DFT results

r²SCAN+U predicts that Ba1 Co4 Lu1 O7 (Cc) has an average Bader charge of Ba of 1.60 e, an average Bader charge of Lu of 2.22 e, an average Bader charge of Co of 1.36 e and an average Bader charge of O of -1.32 e.
DFT (r2SCAN) gives Ba2GaAl2 (C2/m) an average Bader charge of Ba of 1.14 e, an average Bader charge of Ga of -1.70 e and an average Bader charge of Al of -0.29 e.
DFT (r2SCAN) predicts that B2 Cr1 Fe1 (Pmc21) has an average Bader charge of Cr of 0.94 e, an average Bader charge of Fe of 0.47 e and an average Bader charge of B of -0.70 e.
DFT (r2SCAN) predicts that Li3MgHg2 (P-3m1) has an average Bader charge of Li of 0.86 e, an average Bader charge of Mg of 1.36 e and an average Bader charge of Hg of -1.96 e.